compound; system; theory; remark; result
anatase TiO2 with 1 Y for Ti and 1 P for Ti in 16 formula units; lowest arrangement found, stress-free, space group Pm; r2SCAN+rVV10; not checked against measurements; "effective coordination number of Y 5.3; greatest distance of any Y atom from its ideal site 0.03 Å; average P bond length 1.556 Å; shortest bond distance involving phosphorus 1.544 Å; effective coordination number of P 4; greatest distance of any P atom from its ideal site 0.48 Å"
tetragonal (P42/nmc) HfO2 co-doped with 3.12 at.% Y and 3.12 at.% P (cation basis); no applied stress, one SQS realization with cell contents Hf30YPO64; r2SCAN+rVV10; -; "effective coordination number of Y 7.8; average bond length of Y 2.310 Å; effective coordination number of Hf 6.5; average bond length of Hf 2.127 Å; effective coordination number of P 4.0; average bond length of P 1.561 Å"
Pca2₁ HfO2 with Y on 6.25% and Ta on 6.25% of the cation sites; on a (001) polar-phase template at -2% epitaxial strain, in its own energetically favored orientation, one Hf28Y2Ta2O64 quasirandom configuration; r2SCAN+rVV10; -; "effective coordination number of Y 6.8; average bond length of Y 2.254 Å; effective coordination number of Hf 6.7; average bond length of Hf 2.130 Å; effective coordination number of Ta 6.6; average bond length of Ta 2.044 Å"